Calculated properties

| Compound | Space group | Theory | Mean atomic volume [Å³/atom] |
|---|---|---|---|
| Ni₂AuIn | P6mm | PET-OMat-S (machine-learned potential) | 17 |